{"compound": "monoclinic Mo2V5W5", "space_group": "C2/m, #12", "method": "DFT-r2SCAN", "DOS(EF) (with SOC) [per eV per atom]": 0.61}
{"compound": "cubic Cs2I6InY", "space_group": "Fm-3m, #225", "method": "r2SCAN+rVV10 shifted to the HSE06 gap", "direct absorption edge (α = 10 μm⁻¹) [eV]": 3.78, "589 nm absorption coefficient due to k-conserving transitions [per μm]": 0.00, "ideal solar cell efficiency for a 0.5 μm thick absorber with direct absorption only [%]": 3.7}